With PBEsol, we obtain for monoclinic Ag4TeSeS4 (space group Cm, no. 8) a reflectivity at 589 nm of 52.61 %, a real refractive index (589 nm) of 2.898, an extinction coefficient k at 589 nm of 3.044, a real refractive index (193 nm) of 1.286 and an extinction coefficient k at 193 nm of 1.698.

Calculations on a Sr-on-In substitution in phi-AgIn2 (space group I4/mcm, no. 140) (1/16 substitution) with r2SCAN+SOC yield a DOS within ~0.4 eV of EF of 0.358 states/eV per atom.

Calculations on tetragonal TaNbCu3Al3 (space group P4mm, no. 99) with r²SCAN yield a unit-cell parameter a of 3.844 Å and a c-axis lattice parameter of 7.924 Å.

Calculations on the monoclinic BiNbO4(010) surface (space group C2/c, no. 15) (film 5.6 angstroms in thickness) with HISS+SOC yield an electron affinity (EA) of 4.88 eV.

Calculations on the tetragonal FrLiPo(100) surface (space group P4/nmm, no. 129) (film 15.4 angstroms in thickness) with HSE12s+SOC yield an electron affinity (EA) of 2.25 eV.

Calculations on Ag substituting for Mg in Mg2YPt9 (space group P4/mmm) (1 in 4) with r²SCAN yield a unit-cell parameter a of 4.006 Å, a c-axis lattice parameter of 11.93 Å, a ⟨d⟩ from the doped site to its 12 NNs of 2.814 Å and a volume change per atom of 0.644 %.

Calculations on rhombohedral Cs2SnHgBr6 (space group R-3, no. 148) with HISS yield a calculated bandgap energy of 1.10 eV.

With r²SCAN, we obtain for the L12 ZrPt3(111) surface (space group Pm-3m, no. 221) (film 4.6 angstroms in thickness) a DOS within ~0.2 eV of EF of 0.907 states/eV per atom.

Calculations on the rhombohedral CdHg4Se2Te3(11-20) surface (space group R3m, no. 160) (film 4.5 angstroms in thickness) with HSE06 yield an electron affinity (EA) of 3.67 eV.

Calculations on a Ba-on-Cs substitution (3-fold site) in triclinic Cs4In2S5 (space group P-1, no. 2) (1/16 substitution) with PBEsol+D3(BJ) (remark: doubtful: it includes the strain energy of another functional's geometry) yield an energy of substitution of 0.06 eV.

With optPBE-vdW, we obtain for a neutral H interstitial in tetragonal La2CoZnBi (space group P4/mmm, no. 123) (pure-element reservoirs, 30-atom supercell) (remark: doubtful: it includes the strain energy of another functional's geometry) a formation energy E_f of 0.34 eV.

Calculations on Zn substituting for Fe in FePt6Cu (space group P4/mmm) (1 in 4) with PBEsol+DMFT yield a long-time d-shell moment in the paramagnet (maximum over sites) of 2.852 μ_B and a largest instantaneous d-shell magnetic moment of 3.001 μ_B.

With rev-vdW-DF2, we obtain for the monoclinic Sc3TaNb2C6(010) surface (space group C2/m, no. 12) (film 4.8 angstroms in thickness) a calculated bandgap energy of 0.00 eV.

With PBEsol, we obtain for tetragonal Ca2LaZn3 (space group P4/mmm, no. 123) (remark: without LO-TO splitting) a maximum zone-center phonon frequency (no LO-TO splitting) of 174 cm-1.

Calculations on a neutral C-on-Ni antisite in Y2NiCuC (space group P4/mmm) (30-atom cell) with PBEsol yield a DOS within ~0.4 eV of EF of 0.648 states/eV per atom.

With PBEsol, we obtain for W substituting for V (site 1 of 5) in V11Ru (space group C2/m) (1 in 22) a unit-cell parameter a of 7.272 Å, a lattice parameter b of 12.53 Å, a c-axis lattice parameter of 4.206 Å, a ⟨d⟩ from the doped site to its 8 NNs of 2.587 Å and a volume change per atom of 0.952 %.

Calculations on the scheelite SrWO4(101) surface (space group I41/a, no. 88) (film 14.8 angstroms in thickness) with r²SCAN yield an electron affinity (EA) of 1.01 eV.

Calculations on tetragonal Pd6Pt2ZnCd3 (space group I4mm, no. 107) with r2SCAN+SOC yield a calculated bandgap energy of 0.00 eV.

Calculations on tetragonal Sr2Rh3PtGa4 (space group P-4m2, no. 115) with HSEsol yield a DOS within ~0.4 eV of EF of 0.308 states/eV per atom.

Calculations on the (110) surface of HfZr2Zn3 (space group P4/mmm) (11.6 Å film) with vdW-DF-C09 yield a calculated bandgap energy of 0.00 eV.

With MACE-MPA-0+D3(BJ) (machine-learned potential), we obtain for a neutral Te vacancy in monoclinic CdHg2STe2 (space group C2, no. 5) (pure-element reservoirs, 24-atom supercell) a formation energy E_f of 1.31 eV.

With BEEF-vdW, we obtain for HfZrNb2Se6Te2 (space group Pm) a DOS within ~0.4 eV of EF of 0.524 states/eV per atom and a HfNbSe3Te–ZrNbSe3Te mixing energy (Pm endmembers as reference) of 2.815 meV per atom.

Calculations on rhombohedral Rb3Ag3As2 (space group R-3m, no. 166) with r²SCAN (remark: doubtful) yield a mh* (harmonic average over directions) of 0.892 m_0.

Calculations on monoclinic SrCaCo4Ga2B2 (space group C2, no. 5) with MACE-MPA-0 (machine-learned potential) yield an arithmetic mean of the Voigt and Reuss shear moduli of 38.82 GPa, a modulus of elasticity (Hill average) of 103.2 GPa, a highest zone-center phonon frequency of the computed cell of 456.2 cm-1, a νH of 0.329, an isotropic aggregate VP of 5.182 km/s and a transverse sound velocity vt of the polycrystalline aggregate of 2.615 km/s.

Experimentally, NbB (Cmcm) has a band gap of 0 eV (B_f, a metal, no gap). Calculations on CrB-type NbB (space group Cmcm, no. 63) with HSE06 yield a calculated bandgap energy of 0.00 eV.

Calculations on a neutral H interstitial in tetragonal Sc4AgZn5 (space group P4/mmm, no. 123) (pure-element reservoirs, 40-atom supercell) with vdW-DF3-opt2 (remark: doubtful: it includes the strain energy of another functional's geometry) yield a formation energy E_f of -0.20 eV.

Calculations on tetragonal Ti5Mo3 (space group P4/mmm, no. 123) with HSE06 yield a DOS within ~0.2 eV of EF of 1.073 states/eV per atom.

Calculations on the monoclinic Sc3Zn4Al2(110) surface (space group C2/m, no. 12) (film 7.7 angstroms in thickness) with r2SCAN+D3(BJ)-ATM yield a WF of 4.13 eV.

With mBEEF, we obtain for the tetragonal Co2Pt3(110) surface (space group I4/mmm, no. 139) (film 7.6 angstroms in thickness) a DOS within ~0.2 eV of EF of 0.933 states/eV per atom, a spin polarization P close to the Fermi level of -41.06 % and a largest atomic spin magnetic moment of 2.171 μ_B.

Calculations on Pd3Al (space group P4/mbm) with PET-OMat-S (machine-learned potential) yield a bulk elastic modulus of 157 GPa.

With r²SCAN, we obtain for Ir substituting for Cu in CuPN2 (space group I-42d) (1 in 10) an energy of substitution of 3.84 eV.

With r2SCAN+D3(BJ), we obtain for TaMo3Se6Te2 (space group Cm) a formation energy of -0.65 eV per atom.